Computed values

We ran MS0 on Ru (R-3m) and found that its electronic density of states near the Fermi level (within about 0.2 eV) is 0.797 states/eV per atom and its average band velocity magnitude at E$_F$ is 5.652 10⁵ m/s. When hafnium chromium carbide (HfCrC) (P3m1, trigonal) is calculated with PBEsol, the electronic density of states near the Fermi level (within about 0.2 eV) is 0.924 states/eV per atom, the average band velocity magnitude at E$_F$ is 2.053 10⁵ m/s, the spin polarization around the Fermi energy is -20.09 %, the elastic tensor component C$_{11}$ is 363.1 GPa, the elastic tensor component C$_{12}$ is 73.55 GPa and the elastic tensor component C$_{13}$ is 110.2 GPa. When the Mg-Au-Cu compound Mg$_2$AuCu (P4/mmm, tetragonal) (same cell size and shape as Mg$_2$AuAg) is calculated with HSE06, the electronic density of states near the Fermi level (within about 0.2 eV) is 0.261 states/eV per atom and the average band velocity magnitude at E$_F$ is 12.24 10⁵ m/s. When HgAt (F-43m, cubic) is calculated with TASK, the electronic density of states near the Fermi level (within about 0.2 eV) is 0.723 states/eV per atom and the average band velocity magnitude at E$_F$ is 4.191 10⁵ m/s. When the Sr-Pd-Zn-Ga compound SrPdZnGa (R3m, rhombohedral) is calculated with PBEsol, the electronic density of states near the Fermi level (within about 0.2 eV) is 0.490 states/eV per atom, the average band velocity magnitude at E$_F$ is 5.131 10⁵ m/s, the G$_H$ is 22.61 GPa, the E$_{VRH}$ is 60.10 GPa, the elastic tensor component C$_{11}$ is 125.7 GPa and the elastic tensor component C$_{12}$ is 68.45 GPa. When the Mg-V-Rh compound MgV$_2$Rh$_3$ (P4/mmm, tetragonal) is calculated with HISS, the electronic density of states near the Fermi level (within about 0.2 eV) is 0.560 states/eV per atom. When VNbN2 (Pmm2) (on the lattice of TaNbN2) is calculated with HSE12s, the electronic density of states near the Fermi level (within about 0.2 eV) is 0.055 states/eV per atom. When scandium bismuth sulfide (ScBiS$_2$) (C2/c, monoclinic) is calculated with LDA, the electronic density of states near the Fermi level (within about 0.2 eV) is 0.137 states/eV per atom. When InGa$_3$AsSb$_3$ (R3m, rhombohedral) (biaxially strained by -4.5% in the (0001) plane, cell otherwise fixed) is calculated with LDA, the electronic density of states near the Fermi level (within about 0.2 eV) is 0.094 states/eV per atom, the strain energy is 52.53 meV/atom and the mean in-plane stress (negative in compression) is -7.390 GPa. We ran LAK on InAl$_4$N$_4$Sb (R3m, rhombohedral) and found that its electronic density of states near the Fermi level (within about 0.2 eV) is 0.105 states/eV per atom. When the Ta-Ni compound TaNi (P4/nmm, tetragonal) ((001)-plane biaxial strain: +0.75%) is calculated with HSE06, the electronic density of states near the Fermi level (within about 0.2 eV) is 0.414 states/eV per atom, the average band velocity magnitude at E$_F$ is 5.617 10⁵ m/s, the strain energy is 1.691 meV/atom and the mean in-plane stress (negative in compression) is 2.652 GPa. We ran optB86b-vdW on the Sr-Sn compound SrSn$_5$ (P6/mmm, hexagonal) (same cell size and shape as SrIn$_5$) and found that its electronic density of states near the Fermi level (within about 0.2 eV) is 0.459 states/eV per atom.